We ran SevenNet-0 (machine-learned potential) on Au substituting for Ni (next to 4 Co, 2 Fe, 2 Mn and 4 Ni) in MnFeCo2Ni4 (P-4m2) (1 in 16) and found that its energy of substitution is 0.84 eV.

We ran SevenNet-0 (machine-learned potential) on Te substituting for S in Sc2SbS (R-3m) (1 in 7) and found that its energy of substitution is 1.26 eV.

When an In dopant on a Tl site in cubic TlNaRb2F6 (Fm-3m) (1 of 4 replaced) is calculated with optB88-vdW (remark: doubtful: it includes the strain energy of another functional's geometry), the energy of substitution is -3.08 eV.

When an Au dopant on a Mg site in akermanite MgCa2Si2O7 (1 of 4 replaced) is calculated with PBEsol+D3(BJ) (remark: doubtful: it includes the strain energy of another functional's geometry), the energy of substitution is 8.18 eV.

We ran WC on a Mn dopant on a Cu site in tetragonal CuNiRu2 (P4/mmm) (1 of 9 replaced) (remark: doubtful: it includes the strain energy of another functional's geometry) and found that its energy of substitution is -0.71 eV.

We ran SOGGA on a Li dopant on a Cu site in chalcopyrite AlCuTe2 (1 of 8 replaced) and found that its energy of substitution is -1.34 eV.

We ran r2SCAN on a Ta dopant on an Au site in β-AuTi3 (Pm-3n) (1 of 8 replaced) and found that its energy of substitution is 2.26 eV.

We ran SevenNet-0+D3(BJ) (machine-learned potential) on a N dopant on an O site (site 2 of 4) in triclinic TiLi2Cs2O4 (P-1) (1 of 16 replaced) and found that its energy of substitution is 5.01 eV.

We ran r2SCAN on a N dopant on an O site (next to 1 P) in monoclinic H2MnPO5 (C2/c) (1 of 20 replaced) (remark: not the ground state) and found that its energy of substitution is 4.61 eV.

When a Se dopant on a Te site in rhombohedral ordered YTe0.5S0.5 (R3m) (1 of 13 replaced) is calculated with OFR2 (remark: doubtful: it includes the strain energy of another functional's geometry), the energy of substitution is -0.66 eV.

When a Li dopant on a Ti site in corundum-type Ti2O3 (1 of 16 replaced) is calculated with r2SCAN, the energy of substitution is 0.07 eV.

We ran r2SCAN+SOC on a Sb dopant on a Bi site (next to 6 Hf) in trigonal Bi2TiHf3P2 (P3m1) (1 of 8 replaced) (remark: doubtful: it includes the strain energy of another functional's geometry) and found that its energy of substitution is -0.79 eV.

We ran r2SCAN+SOC on a Sb dopant on a S site (site 2 of 3) in a sheet of ordered SnS1.5Te0.5 (1 of 18 replaced) (remark: doubtful: it includes the strain energy of another functional's geometry) and found that its energy of substitution is 1.67 eV.

When Ga substituting for Cd (site 2 of 5) in Cd5Zn3S8 (P3m1) (1 in 15) is calculated with HSE06 (remark: doubtful: it includes the strain energy of another functional's geometry), the energy of substitution is 1.05 eV.

When a Br dopant on a Cl site in a sheet of ScOCl (1 of 8 replaced) is calculated with r2SCAN, the energy of substitution is 0.47 eV.

We ran PBEsol on an As dopant on a C site (site 2 of 2) in 4H-SiC (1 of 36 replaced) and found that its energy of substitution is 3.93 eV.